Simulation summary

CaPtZn (P6_3/mmc, No. 194) by r2SCAN meta-GGA -> ⟨q_Bader⟩(Ca) 1.43 e, ⟨q_Bader⟩(Pt) -1.51 e, ⟨q_Bader⟩(Zn) 0.08 e
KIBr4 (I4/mcm) by r²SCAN+rVV10 -> ⟨q_Bader⟩(K) 0.85 e, ⟨q_Bader⟩(I) 0.86 e, ⟨q_Bader⟩(Br) -0.43 e
NaCuCrTe3 (P2_1/m, No. 11) by r²SCAN+rVV10 -> ⟨q_Bader⟩(Na) 0.85 e, ⟨q_Bader⟩(Cu) 0.18 e, ⟨q_Bader⟩(Cr) 1.01 e, ⟨q_Bader⟩(Te) -0.68 e
Sc2PdAl (P4/mmm) by r2SCAN meta-GGA -> ⟨q_Bader⟩(Sc) 1.48 e, ⟨q_Bader⟩(Pd) -1.83 e, ⟨q_Bader⟩(Al) -1.13 e